DFT results

We ran r²SCAN+U shifted to the HSE06 gap on Rb2FeP2O6 in C2/m, no. 12 and found that its refractive index at long wavelengths is 1.74, its electronic permittivity is 3.01, its refractive index at 589 nm is 1.76, its birefringence at long wavelengths is 0.012, its birefringence at 589 nm is 0.011 and its Abbe number is 49. We ran r²SCAN+U on Li5VCl8 in Cmmm, no. 65 and found that its volume is 19.1 Å³/atom. When La11Fe4Ge6 in C2/m is calculated with DFT-r2SCAN, the electrons per atom (filled shells, La 5d) is 2.2, the band centre from the Fermi level (filled shells, La 5d) is -1.62 eV, the electrons per atom (filled shells, La 4f) is 0.2, the band centre from the Fermi level (filled shells, La 4f) is -1.15 eV, the electrons per atom (filled shells, Fe 3d) is 6.6 and the band centre from the Fermi level (filled shells, Fe 3d) is -2.58 eV. We ran DFT-HSE06 on BiHgSbS4 in C2/m, no. 12 and found that its calculated band gap is 1.68 eV.